Computed values

Calculations on a nearest-neighbor V(Ga)–V(N) pair in gallium nitride (GaN) (charge +3, spin 3/2, about Cs symmetry, nucleus: Ga with 4 N at 1.93 to 1.94 Å, 1.94 Å from the atom with the most spin, mean of 2 alike, the higher in isotropic coupling's size of 2 such) with r2SCAN on HSE06 geometries (remark: a state with opposed spins is lower; the ground state is unsure; the isotropic part lacks core polarization; in a test radical the isotropic part was over 25% off the all-electron value) yield an isotropic ⁶⁹Ga hyperfine coupling a of -37.0 MHz and an axial ⁶⁹Ga hyperfine coupling b (A∥ = a + 2b) of -0.34 MHz.
Calculations on Mg(Ga) in beta-gallium oxide (C2/m, no. 12) (charge +1, spin 1, on the Ga site with 6 O at a mean 2.00 Å, about C1 symmetry, nucleus: Ga with 4 O at 1.81 to 1.92 Å, 1.92 Å from the atom with the most spin) with r2SCAN on HSE06 geometries (remark: the isotropic part lacks core polarization; in a test radical the isotropic part was over 25% off the all-electron value) yield an isotropic ⁶⁹Ga hyperfine coupling a of -41.6 MHz and an axial ⁶⁹Ga hyperfine coupling b (A∥ = a + 2b) of 0.86 MHz.
With PBEsol on HSE06 geometries, we obtain for a nearest-neighbor Zn(Ga)–Zn(Ga) pair in IGZO (InGaZnO4) (P2/m, no. 10) (Ga and Zn ordered in rows, charge 0, spin 1, about C2h symmetry, nucleus: Ga with 5 O at 1.86 to 2.20 Å, 3.8 Å from the atom with the most spin, mean of 4 alike) (remark: a mean over unlike nuclei or directions; not a gapped ground state in this method; the isotropic part lacks core polarization) an isotropic ⁶⁹Ga hyperfine coupling a of -4.05 MHz and an axial ⁶⁹Ga hyperfine coupling b (A∥ = a + 2b) of 0.14 MHz.